Task: estimate the r2SCAN-D4//ωB97X-D3(BJ) result for the gas-phase DI process e⁻ + MnI(CO)4 → 2e⁻ + MnI(CO)3⁺ + CO (remark: not checked against measurements).
Answer: minimum energy thermochemically required for the reaction at 0 K 9.60 eV